Q: What does r²SCAN+rVV10 give for WCoSi [Cmcm]?
A: The magnetic moment per atom is 0.00 μ_B/atom.

Task: estimate the r2SCAN result for elpasolite Cs2KCrF6.
Answer: r²SCAN-calculated μ_0M_s 0.19 T

When NbI4 (Cmc21) is measured, the density is 5.64 g/cm³.
Q: What does r²SCAN+rVV10 give for niobium tetraiodide (NbI4) [Cmc21, no. 36]?
A: The mass density is 5.46 g/cm³, the decomposition energy ΔE_d (compound minus competing phases) is 7 meV per atom and the cohesive energy is 3.08 eV atom⁻¹.

Q: What does PBE give for LuCu5S4 [P2/m, no. 10] (ISPIN = 1)?
A: The ΔH_f is -0.59 eV atom⁻¹.